[rev-vdW-DF2] carbon interstitial in the subsurface region of Mo3Si(110) (Si-terminated), 1.5 C/nm², most stable site at depth ≤ 2.15 Å (remark: this method missed its lab check on pure metals): E_abs(C) relative to gas-phase CH4 minus 2 H2 (negative = energetically favorable) = 2.45 eV, energy relative to adsorbed C = 0.06 eV
[BEEF-vdW on rescaled rev-vdW-DF2 geometries] interstitial sulfur just below the silicon-terminated (112) surface of tetragonal MoSi2, 1.2 S/nm², most stable site at depth ≤ 2.15 Å (remark: the same calculation in rev-vdW-DF2 missed its lab check on pure metals; metastable, as a structure with a displaced host atom lies over 1 eV lower): E_abs(S) relative to gas-phase H2S minus H2 (negative = energetically favorable) = 3.97 eV, energy relative to adsorbed S = 5.22 eV
[RPBE on rescaled rev-vdW-DF2 geometries] subsurface interstitial H under the Ni-terminated δ-Ni2Si(100) surface, axes b < a < c, 1.9 H atoms/nm², most stable site 2.15 to 4.3 Å deep (remark: the same calculation in rev-vdW-DF2 missed its lab check on pure metals; the clean slab may be magnetic): hydrogen absorption energy E_abs referenced to gas-phase 1/2 H2 (negative values are exothermic) = 0.96 eV
[RPBE on rescaled rev-vdW-DF2 geometries] interstitial N atom beneath the Rh(100) surface, 1.7 × 10¹⁴ N atoms/cm², most stable position in the 2.15–4.3 Å depth range (remark: the same calculation in rev-vdW-DF2 missed its lab check on pure metals): incorporation energy of N with μ_N = E(NH3) − 3/2 E(H2) (gas-phase molecules, negative when exothermic) = 2.80 eV, energy relative to adsorbed N = 2.09 eV